Q: What does r2SCAN+U give for LaCu3Pd4O12 [Im-3]?
A: The formation energy is -1.08 eV per atom.

Q: What does r2SCAN give for V5RhPt4 [P4/mmm]?
A: The formation energy is -0.59 eV per atom.